| compound | symmetry | functional | remark | ratio of bulk to shear moduli (K/G) | compressional wave velocity [km/s] | S-wave velocity V_S [km/s] | average elastic wave velocity v_m [km/s] | Debye temperature [K] | minimum lattice thermal conductivity [W/m-K] |
|---|---|---|---|---|---|---|---|---|---|
| AgC5O3NH4S | C2, no. 5 | r²SCAN+rVV10 | - | 3.76 | 3.84 | 1.70 | 1.92 | 262 | 0.84 |
| Mg3AuAl3Ge2 | P-62m | r2SCAN | metallic, and in good metals electrons carry most of the heat | 1.75 | 5.35 | 3.05 | 3.39 | 385 | 0.93 |
| FeB-type YPt | Pnma, no. 62 | r2SCAN | metallic, and in good metals electrons carry most of the heat | 3.18 | 3.84 | 1.81 | 2.03 | 216 | 0.53 |
| LaNi2B | P6222, no. 180 | r2SCAN | metallic, and in good metals electrons carry most of the heat | 3.37 | 4.79 | 2.21 | 2.49 | 304 | 0.87 |